Simulation summary

At the RPBE at r2SCAN's lattice level, P on Si's site next to interstitial H in alpha-quartz SiO2 (space group P3221) (charge 0, C1 symmetry, local vibrational mode: the highest of 6, mainly a stretch of P-H) shows a harmonic wavenumber of 2423 cm-1.
At the r2SCAN+rVV10 level, the band of the bend of SiH bonded to Cl and two Si (mixed with the wag of SiH2 bonded to two Si; the lower in wavenumber of 2 such; one mode per cell) at the reacting site before the step Cl* + H* → HCl(g) (with both atoms from the first of two neighbouring top atoms that aren't dimerised (SiH-Cl and SiH-H); each site atom also has an outer H) on Si (001) (2×1 phase, H-capped elsewhere) (cell area 2.4 nm²) shows a harmonic wavenumber of 648 cm-1 and a harmonic wavenumber with D in place of H of 483 cm-1.